crystal, space group, system, functional, computed electronic band gap [eV]
Y₂HfN₃, "I4/mmm, #139", -, DFT-r2SCAN, 0.00
marcasite FeS2, Pnnm, -0.75% biaxial strain in the (001) plane, WC, 0.96
Ba₆ZrSe₅O₃, "Fmm2, #42", -, DFT-PBEsol, 1.91
InGaBP₃, "Imm2, #44", using the InGaBAs₃ cell parameters, LAK, 1.03